Simulation summary

one extra H2O molecule (intact or dissociated into two OH groups) in low-density a-InGaZnO₄ (4.75 g/cm³), at a site beside a void where it rests at charge 0 as two hydroxyls, with O bonded to Ga at 1.89 Å, Ga at 2.19 Å, and O bonded to Zn at 1.88 Å, In at 2.20 Å
functional: HSE
remark: a learned potential made the glass; not checked against measurements, and a related check on crystals missed; one site in one model; includes a lasting rearrangement of the glass
E_2OH − E_molecule: -0.30 eV